First-principles data

* amorphous Al₂O₃ bearing 7.2 fluorine atoms per square nanometer, surface Al atom (bonded to F and 3 O; 1.6 Å below the adsorbate-free surface's top heavy atom) beside intact adsorbed AlMe2(OiPr), coverage 0.90 per nm²: HSE06 ΔSCF on r²SCAN+rVV10 geometries (remark: its lab check passed, but had no case like this; one small patch, and a learned potential made the glass; the surface is metastable, as it has a lower form; its calibration, in a metal, may not carry over; a bond of the surface opens) Al 2p3/2 binding energy (referenced to the vacuum level of the adsorbate-free surface, calibrated to one measured line) 81.09 eV
* (101̄0) surface of AlN with one NH₂ group bound to each outermost aluminum atom and one hydrogen atom to each outermost nitrogen atom, surface Al atom (bonded to 3 N, and to F of the adsorbate; 1.8 Å below the adsorbate-free surface's top heavy atom) beside reacted WF6 (split into F5H2NW (with NH2 from the slab, on N) and F (on Al)), coverage 1.08 per nm²: r²SCAN ΔSCF on r²SCAN+rVV10 geometries (remark: its lab check passed, but had no case like this; its calibration, in a metal, may not carry over; other products may be lower) Al 2p3/2 binding energy (referenced to the vacuum level of the adsorbate-free surface, calibrated to one measured line) 77.77 eV